DFT results

1. C substituting for Si at the coincidence interface of tetragonal MoSi2(110) with bcc Ta(110), one solute atom per 1.06 nm², matched at 3:7 surface cells, rotated by 24.7°, Ta strained by 1.4% and -3.1%: DFT-r2SCAN (remark: not checked against measurements; an idealized interface, with no sites tried inside the Ta; the conductor would break within itself first) surface segregation energy of the solute from a substitutional site in bulk MoSi2 to the Ta fracture surface, negative when segregation is favorable -4.07 eV
2. Ti substituted for Mo at the coincidence heterointerface between (110)-oriented tetragonal MoSi2 and (0001)-oriented β-Si3N4, one solute atom per 0.53 nm², matched at 3:1 surface cells, rotated by 29.9°, Si3N4 strained by 3.1% and 2.8%: DFT-r2SCAN (remark: not checked against measurements; an idealized interface, with no sites tried inside the Si3N4; the fracture surfaces are metastable) free-surface segregation energy (substitutional, bulk MoSi2 reference, solute on the MoSi2 fracture face, negative = binding) -0.81 eV